Within BEEF-vdW on rescaled rev-vdW-DF2 geometries, Ir_Si defect 0.5 Å beneath the Si/Ti-terminated (131) surface of C54 TiSi2 (iridium atom shifts off its nominal site on relaxing, crystal axes a < b < c) (remark: the same calculation in rev-vdW-DF2 missed its lab check on pure metals; metastable, as a structure with a displaced host atom lies lower) is found to have a formation energy of substitutional Ir on the Si site (referenced to the elemental solids) of -0.12 eV and a seg. energy (ref. like site at depth 4.6 Å, negative favors this site) of -1.15 eV.